We ran HSE06 on a TaNiAl$_{2}$(110) slab in P4/mmm (6.0 Å thick film) and found that its density of electronic states g(E) within roughly 0.2 eV on either side of the Fermi level is 0.497 states/eV per atom.
When a CuAl2-type Ta$_{2}$Ni(100) slab (6.2 Å thick film) is calculated with EAM (force field), the surface energy σ is 2.49 J/m².
When Hf$_{3}$Si$_{2}$ in P4/mbm is calculated with LDA (VWN), the density of electronic states g(E) within roughly 0.4 eV on either side of the Fermi level is 0.673 states/eV per atom.
When a MgLaPd$_{2}$Al(100) slab in P4/nmm (6.4 Å thick film) is calculated with r2SCAN, the density of electronic states g(E) within roughly 0.2 eV on either side of the Fermi level is 0.638 states/eV per atom.
We ran r2SCAN on HfZrTi$_{2}$Fe$_{4}$Ir$_{4}$Ga$_{4}$ in I$\bar{4}$2m and found that its formation energy from the elements is -0.58 eV per atom.
We ran PBEsol on Sc substituting for La in La2RhPt3Si4 in C222 (1 in 6) and found that its lattice parameter along the a axis is 5.891 Å, its cell parameter along the b axis is 5.924 Å, its unit-cell edge length c is 9.949 Å, its average of the 16 shortest interatomic distances from the doping site is 3.189 Å and its ΔV/V (per-atom volumes) is -1.667 %.
When the S$_{\mathrm{Sb}}$ defect in Al$_{2}$PSb in I$\bar{4}$2d (site fraction 1/10) is calculated with HSE06 (remark: doubtful: it includes the strain energy of another functional's geometry), the substitutional energy is -0.03 eV.
When the Nb$_{\mathrm{Mo}}^{0}$ defect in Nb$_{3}$Mo$_{3}$AgAl in R3 (32-atom host supercell) is calculated with vdW-DF2, the density of electronic states g(E) within roughly 0.4 eV on either side of the Fermi level is 1.083 states/eV per atom.